Calculated properties

crystal  space group  theory  remark  K/μ  longitudinal wave velocity [km/s]  sound velocity v_T (shear mode) [km/s]  average sound velocity [km/s]  characteristic Debye temperature Θ [K]  minimum lattice thermal conductivity [W m⁻¹ K⁻¹]
double perovskite FeMn2SbO6  -  r2SCAN+U  -  2.17  7.15  3.82  4.27  574  1.7
HfScLa2P4  P2/m  r2SCAN  metallic, and in good metals electrons carry most of the heat  1.59  5.59  3.27  3.62  382  0.85
Ag4Mg5Ba2  Fmmm  r2SCAN  metallic, and in good metals electrons carry most of the heat  3.27  3.28  1.53  1.72  171  0.39
V4InGeC2  P-6m2  r2SCAN  metallic, and in good metals electrons carry most of the heat  1.63  6.91  4.01  4.45  572  1.5